Crystal	Symmetry	Functional	Magnetization M [μB/atom]
Gd₂Ru₂Ga	Cmce	PBE+U	2.8
AgPbFeF₆	P3̄1c	PBE+U	0.0